{"formula": "trigonal Ni2Al3", "sg": "P-3m1", "case": "Ru diffusion via vacancies, on Al's site, paired with a vacancy of Al", "xc": "r²SCAN", "Bader charge of Ru (at the transition state) [e]": -0.63, "magnetic moment of Ru (at the transition state) [μB]": 1.21, "relaxation volume (at the transition state) [Å³]": -3.6, "shortest Ru-Ni distance (at the transition state) [Å]": 2.38, "shortest Ru-Al distance (at the transition state) [Å]": 2.57}
{"formula": "amorphous La2Hf2O7 with one added Ru atom", "case": "charge +2, mean over cells' lowest sites", "xc": "r²SCAN", "remark": "a learned potential made the glass", "Bader charge of Ru [e]": 1.02, "net spin moment [μB]": 2}
{"formula": "cubic Cu", "sg": "Fm-3m", "case": "(100) cleavage through a layer of substitutional Ru on Cu sites, 3.92 Ru per nm² or 1 per 4 primitive cells of the plane, neutral cell, cut between atomic planes 1.79 Å apart, with Ru in the crystal before cleaving", "xc": "r²SCAN", "Bader charge of Ru [e]": -0.26, "shortest Ru-Cu distance [Å]": 2.527}
{"formula": "Si0.5Ge0.5(100)-(2×1), with one Cl on each dimer atom", "case": "Ru atom (bonded to 4 O) of intact adsorbed RuO4, coverage 0.82 per nm²", "xc": "r2SCAN on r2SCAN+rVV10 geometries", "remark": "one random arrangement of the alloy; at best metastable, as a reacted form is lower; a bond of the surface opens; less sure, as electrons probably drifted into a level that the hole pulls down", "Bader charge of Ru (with the core hole, counting its charge) [e]": 1.47, "adsorbate's gain of Bader electrons with the core hole (which overstates the charge transfer)": 0.81}
{"formula": "O(2×2)/Ru(0001) surface with hcp-site O at 1/4 ML coverage", "case": "surface Ru atom (bonded to H, O and 9 Ru; 1.1 Å below the adsorbate-free surface's top heavy atom; one of 2 alike) beside reacted SiH2(NHtBu)2 (split into C8H20N2Si (on O and Ru) and 2 × H (on Ru)), coverage 0.57 per nm²", "xc": "r2SCAN on r2SCAN+rVV10 geometries", "remark": "other products may be lower", "Bader charge of Ru (ground state) [e]": 0.29, "Bader charge of Ru (with the core hole, counting its charge) [e]": -0.03}
{"formula": "amorphous Ge2As3Se5 with one added Ru atom", "case": "charge +2, mean over cells' lowest sites", "xc": "r²SCAN", "remark": "a learned potential made the glass; the guest binds to a flaw of the glass in some cells", "Bader charge of Ru [e]": 0.24, "net spin moment [μB]": 0.0}